Calculated properties

[r2SCAN-D4] Cu at the Ga site of silica chabazite containing 1 Ge: Eb(CO) = 150 kJ/mol, Eb(CO2) = 40.0 kJ/mol, density = 1.85 g/cm^3, Df = 3.1 angstrom